DFT results

compound, case, functional, remark, surface energy [J/m²]
(112) surface of tetragonal (P42/nmc) HfO2, "indexed on the primitive cell, with water at a chemical potential of -1.0 eV from a free molecule's energy at 0 K, lowest termination found", r²SCAN+rVV10, this method missed its lab check, 1.19
polar orthorhombic Hf0.5Zr0.5O2 (Pca2_1) (111) surface, "polar axis c, with water at a chemical potential of -1.0 eV from a free molecule's energy at 0 K, lowest termination found, mean of both sides, with H⁺ taken off on the polarization's positive face and H⁺ added on its negative one", r²SCAN+rVV10, this method missed its lab check, 1.11